α-cristobalite SiO<sub>2</sub>(101) surface with 4.9 single silanol groups per nm², band of the O-H stretch of weakly hydrogen-bonded OH bonded to Si (the higher in wavenumber of 2 such; 3 modes per cell) at the reacting site before the step O-H* + Hf(OMe)4 → O-Hf(OMe)3* + MeOH, supercell cross-section 1.6 nm² by rev-vdW-DF2 (remark: not checked against measurements) -> IR band intensity per simulation cell (electric field along the surface normal) 7.8 km/mol
reaction SiH2I2* → SiHI2* + H* on Si-terminated IrSi(011) (axes b < a < c) precovered with 2.5 CH2CHCH2 per nm², cell cross-section 1.57 nm^2 by RPBE//rev-vdW-DF2 (remark: not checked against measurements; it may split as it lands; the layer rearranges into a higher form than its reference, and a lower one may exist) -> surface reaction energy ΔE, each adsorbate in its own cell -1.14 eV
hexagonal La<sub>2</sub>O<sub>3</sub> with a bare (0001) surface, C atom (in C2H5S; bonded to 3 H and C) of reacted EtSH (split into C2H5S (on La) and H (on O)), adsorption density 0.83 nm⁻² by r2SCAN ΔSCF on r2SCAN+rVV10 geometries (remark: not checked against measurements; other products may be lower) -> initial-state part of the C 1s shift (relative to C bonded to 3 H and C in gaseous EtSH) -0.35 eV
a-GaZnO (Ga:Zn = 5:1), Zn atom (bonded to 4 O at 1.93 to 2.05 Å), no defects, quench #4 by LAK on r2SCAN geometries (remark: such values missed their lab check; a learned potential made the glass) -> C_Q(⁶⁷Zn) -9.7 MHz
ferroelectric Pca2_1 Hf<sub>0.5</sub>Zr<sub>0.5</sub>O<sub>2</sub>(001) film sandwiched between W(110) electrodes under short-circuit conditions, 8 cation monolayers, chemically ordered alloy, epitaxially strained bcc W, ideal abrupt monodomain, nonpolar reference cubic fluorite, Mo substituted for the electrode metal in the plane next to the film at the top interface by r2SCAN+rVV10 (remark: not checked against measurements) -> polarisation-induced change in mean electron barrier Δφ<sub>n</sub> (both interfaces, up state minus down state) -0.27 eV, up-polarity energy with respect to down polarity 0.20 J m-2, top-electrode voltage needed to cancel the built-in energy bias between the two polarities, to first order -0.17 V
a-InGaO (In:Ga = 3:1), In atom (bonded to 5 O; 3.45 Å from the defect) (the higher in coupling of 2 such) at an O vacancy with one H 3.7 Å away (charge -1; as H on metal; the missing O was bonded to 2 In and 1 Ga; the metals nearest to the vacant site are In at 2.0 Å, In at 2.0 Å, In at 3.4 Å, In at 3.4 Å and In at 3.5 Å) by LAK on r2SCAN geometries (remark: such values missed their lab check, which had only other elements; a learned potential made the glass; metals trap two of the electrons, and in HSE06 such forms are almost never as stable as charge +1) -> nuclear quadrupole interaction constant C_Q(¹¹⁵In) 274 MHz
aminated (001) surface of monoclinic HfO<sub>2</sub> with 3.8 bridging NH<sub>2</sub> and 3.8 bridging OH groups per nm², surface Hf atom (bonded to 6 O, and to O of the adsorbate; 1.6 Å below the adsorbate-free surface's top heavy atom) beside reacted HCOOH (split into CHO2 (on Hf) and H (on N)), adsorption density 0.95 nm⁻² by HSE06 ΔSCF on r2SCAN+rVV10 geometries (remark: its lab check passed, but had no case like this; the surface is metastable, as it has a lower form; other products may be lower; less sure for a transition metal in a compound) -> XPS chemical shift of Hf 4f7/2 from the substrate component 0.12 eV
Ta5 cluster adsorbed on monolayer MoTe<sub>2</sub>, most stable isomer not lying flat on the surface by r2SCAN+rVV10 -> smallest Ta-Ta separation within the cluster 2.55 Å, distance to the nearest surface Te atom 2.73 Å, overall charge state of the cluster from Bader charge analysis 1.60 e, cluster net spin magnetic moment from Hirshfeld analysis 1.0 μ_B, cluster–support adhesion energy, E<sub>adh</sub> (gas-phase cluster fixed in the adsorbed geometry as reference, positive for binding) 4.88 eV
boron carbide in Cm, #8, point defect Pd<sub>i</sub> by r2SCAN meta-GGA -> Q<sub>Bader</sub>(Pd), q = +2 -0.09 e, Q<sub>Bader</sub>(Pd), q = +1 -0.02 e, Q<sub>Bader</sub>(Pd), q = 0 -0.12 e, Q<sub>Bader</sub>(Pd), q = -2 0.01 e
FeCl<sub>2</sub>(10-14) surface, reaction Fe* + 2 Cl* + NH3(g) → Fe vacancy + FeCl2(NH3)(g) at a top Fe atom (originally bonded to 5 Cl), 1.50 nm^2 surface supercell by rev-vdW-DF2//r2SCAN+rVV10 (remark: not checked against measurements; includes a rearrangement of the surface; its electronic state is in doubt; the vacancy's form may be peculiar to r2SCAN+rVV10) -> ΔE<sub>overall</sub> per atom removed 0.34 eV
single Ag adatom at a type-A step edge (square microfacet) of Ir(111) by RPBE (remark: the same calculation in r2SCAN+rVV10 missed its lab check on metal adatoms) -> adsorption energy at the step foot, relative to the free atom (negative = bound) -2.606 eV
a-GaZnO (Ga:Zn = 1:1), O atom (bonded to 2 Ga and 2 Zn at 1.92 to 2.11 Å), no defects, quench #6 by r2SCAN with semicore states (remark: such values missed their lab check; a learned potential made the glass) -> ¹⁷O quadrupolar coupling constant C_Q 1.97 MHz
cobalt in P6<sub>3</sub>/mmc, #194, step running along the [-12-10] direction on the (10-10) facet, monolayer-high step on the unreconstructed (40-41) vicinal surface, 15.8 Å wide terraces with closely spaced top two planes, edge termination second lowest in PBEsol energy, with 6-fold coordinated Co as its least coordinated atom by DFT (PBEsol) (remark: the same calculation in r2SCAN+rVV10 missed its lab check) -> ledge formation energy per edge repeat unit 685 meV, step energy per unit length 279.1 meV/Å
the reaction Hf(NH3)I3* → Hf(NH2)I3* + H* on Hf/N-terminated HfN(100) by optB88-vdW//rev-vdW-DF2 (remark: this method puts whole depositions too far uphill) -> surface reaction energy ΔE, each adsorbate in its own cell -1.84 eV
amorphous In-Ga-Zn-O (In:Ga:Zn = 10:1:1), O vacancy holding one H (charge 0; as H on metal; the missing O was bonded to 2 In and 1 Ga; nearest metals In at 2.1 Å, Ga at 2.2 Å, In at 2.4 Å, Zn at 3.8 Å and In at 3.9 Å) by r2SCAN meta-GGA (remark: not checked against measurements; a learned potential made the glass; it may ionize in a larger cell; this form is never the stable one in HSE06) -> rms width of the whole ESR spectrum from In, Ga and H hyperfine coupling 519.5 mT, RMS field spread σ<sub>B</sub> of the whole In, Ga and H EPR hyperfine pattern about its center of gravity (largest single-nucleus contribution excluded) 26.3 mT, spin PR (fraction of the ~180-atom supercell) 0.035
sublimation Al2(C11H23NO3)2(Me)2(s) → Al2(C11H23NO3)2(Me)2(g) (C11H23NO3 has SMILES COCCN(CC(C)(C)[O-])CC(C)(C)[O-]), molecular solid crystallizing in P-1, primitive cell containing 1 formula unit by rev-vdW-DF2 (remark: this method missed its lab check on differences between like compounds; probably too high, as the crystal has no thermal expansion or disorder) -> entropy change on sublimation at 298 K and 1 bar 302 J/(mol K)
vacuum-separated ZrO<sub>2</sub> (-111) slab containing 5 cation layers and constructed from the monoclinic structure (space group P21/c), 4 × (O → NH) per face per cell, cell area 44 Å² by r2SCAN+rVV10 (remark: not checked against measurements) -> average N–cation bond length for N coordinated by 4 cations in the film interior 2.15 Å, average Bader charge of N coordinated by 4 cations in the film interior -1.68 e
Al7BN8 in Cm, interstitial Mn, an ordered alloy by DD-RSH-CAM (remark: a lower state may be missing; a further charge may be stable; this method missed its lab check) -> maximum stable charge state 3 e
amorphous In-Ga-Zn oxide (In:Ga:Zn = 1:3:6), Zn atom (bonded to 4 O; 2.85 Å from the defect) at interstitial H (charge +1; as a hydroxyl; nearest metals Zn at 2.3 Å, Zn at 2.4 Å, Zn at 2.5 Å, Ga at 2.8 Å and Zn at 2.8 Å) by r2SCAN meta-GGA (remark: not checked against measurements; a learned potential made the glass; without the cell's charged background, about 0.2 eV higher per unit of positive charge; with the core hole its sign may differ) -> Zn 1s binding energy shift without final-state effects, relative to the Zn average in the defect-free film 0.25 eV, ΔE<sub>B</sub>(Zn 1s, initial state) with respect to the same site in the defect-free cell 0.26 eV
SiMe3(NMe2) adsorbed on bare Re(0001), coverage 0.95 per nm², intact by vdW-DF2 (remark: the same calculation in r2SCAN+rVV10 missed its lab check) -> adsorption energy, defined as E(adsorbate/surface) − E(surface) − E(free adsorbate) -0.69 eV
interstitial O in amorphous In-Ga-Zn-O with an In:Ga:Zn atomic ratio of 5:1:3, mean over sites, Fermi level at the conduction band minimum, against ½O<sub>2</sub> by HSE06 (relaxed in HSE06) (remark: a learned potential made the glass; not checked against measurements, and a related check on crystals missed) -> energy of formation for charge state -2 -0.70 eV
transition state for C diffusion into Ti(0001), 1.9 × 10¹⁴ C atoms/cm², between the preferred adsorption site and the preferred site up to 2.15 Å below the surface by rev-vdW-DF2 (remark: magnetic, but relaxed without spin) -> maximum host-atom displacement 0.72 Å, host-lattice strain energy 0.83 eV
scandium-doped HfO<sub>2</sub> in the polar Pca2_1 phase, Sc on 6.25% of cation sites with compensating V_O on 1.56% of O sites, (001) epitaxial film, biaxial strain of 0%, alloy modelled by one Hf<sub>30</sub>Sc<sub>2</sub>O<sub>63</sub> SQS, spatially uniform switching via a tetragonal structure by r2SCAN+rVV10 (remark: this method missed its lab check; real films switch at far lower fields) -> E<sub>c</sub> (intrinsic, max. path slope, forward) 15.9 MV/cm, intrinsic coercive field from the maximum slope of the switching path, backward 15.2 MV/cm
surface step AlH(CH<sub>3</sub>)<sub>2</sub>* → AlH(CH<sub>3</sub>)* + CH<sub>3</sub>* on Al-terminated θ-CuAl<sub>2</sub>(001) with a preadsorbed dmap coverage of 2.2 nm⁻², 1.83 nm² cell, dmap: 1-dimethylamino-2-propoxide by harmonic transition-state theory on rev-vdW-DF2 (remark: this method missed its lab check on clean surfaces' barriers; the layer rearranges into a higher form than its reference, and a lower one may exist; the surface itself rearranges) -> 200 °C forward rate constant, log10(k/s⁻¹) 4.8, 300 °C forward rate constant, log10(k/s⁻¹) 6.3, 400 °C forward rate constant, log10(k/s⁻¹) 7.3
amorphous In-Ga-Zn-O (In:Ga:Zn = 1:3:2), In atom (with a share of the trapped electrons; neighbours O at 2.09, 2.11 and 2.25 Å; nearest metal Zn at 2.56 Å; 2.18 Å from the defect) at an O vacancy holding one H (charge -1; as H on metal; the missing O was bonded to 2 In, 1 Ga and 1 Zn; nearest metals Ga at 2.1 Å, In at 2.2 Å, Zn at 2.2 Å, In at 2.4 Å and Zn at 3.2 Å) by LAK on r2SCAN geometries (remark: such values missed their lab check, which had only other elements; a learned potential made the glass; it may ionize in a larger cell; metals trap two of the electrons, and in HSE06 such forms are almost never as stable as charge +1) -> nuclear quadrupole interaction constant C_Q(¹¹⁵In) -366 MHz, electric-field-gradient (EFG) asymmetry η 0.71
bare silicon (001) surface with a 2×1 reconstruction, band of the Si-H stretch of SiH bonded to Ge and two Si (one mode per cell) at the reacting site after the step Ge2H6(g) → Ge2H5* + H* (at the two atoms of one dimer (bare Si and bare Ge)), supercell cross-section 2.4 nm² by DFT (PBEsol) (remark: not checked against measurements; the product may have lower forms) -> IR band intensity per simulation cell (electric field along the surface normal) 11 km/mol
carbon in Fd-3m, #227, nearest-neighbor Ge<sub>C</sub>–O<sub>C</sub> pair, charge +1, spin 1/2, about Cs symmetry, nucleus: C with 4 C at 1.53 to 1.54 Å, 3.7 Å from the atom with the most spin, mean of 2 alike by HSE06 hybrid DFT -> principal ¹³C hyperfine coupling constant of smallest magnitude 9.80 MHz, middle principal component of the carbon-13 HFC tensor (ordered by magnitude) 9.97 MHz, principal ¹³C hyperfine coupling constant of largest magnitude 14.5 MHz, core-polarization contribution to the ¹³C isotropic hyperfine coupling constant -1.02 MHz
Al(C<sub>2</sub>H<sub>5</sub>)<sub>3</sub> adsorbed on the CH<sub>3</sub>O-precovered Al-terminated Al<sub>3</sub>Ta(110) surface (8.6 CH<sub>3</sub>O/nm²), cell cross-section 1.4 nm^2 by RPBE//rev-vdW-DF2 (remark: the same calculation in rev-vdW-DF2 missed its lab check on clean surfaces; the layer has a lower arrangement that the search missed) -> energy of adsorption (negative = exothermic) 0.37 eV
amorphous In-Ga-Zn oxide (In:Ga:Zn = 3:2:1), Zn atom (bonded to 5 O at 1.98 to 2.22 Å), defect-free, quenched sample 6 by LAK on r2SCAN geometries (remark: such values missed their lab check; a learned potential made the glass) -> C_Q(⁶⁷Zn) -8.4 MHz
Ti2AlN in P63/mmc, interstitial Mn by optB86b-vdW on r2SCAN geometries (remark: not checked against measurements) -> Mn defect formation energy (reference: elemental bulk Mn) 2.39 eV
gaseous COS, name: carbonyl sulfide by binary-encounter-Bethe (BEB) theory on G0W0 levels//ωB97X-D3(BJ) (remark: not checked against measurements) -> total electron-impact ionization cross section at 12 eV 0.147 Å², total electron-impact ionization cross section at 15 eV 0.772 Å², total electron-impact ionization cross section at 20 eV 2.01 Å², total electron-impact ionization cross section at 30 eV 4.02 Å², total electron-impact ionization cross section at 50 eV 5.75 Å², total electron-impact ionization cross section at 70 eV 6.18 Å²
NbC in Fm-3m, Zn migration by the vacancy mechanism, on Nb's site, paired with a vacancy of Nb by RPBE on r2SCAN geometries (remark: the same calculation in r2SCAN missed its lab check; the ideal crystal is unstable in this method) -> diffusion activation energy at constant vacancy concentration 4.09 eV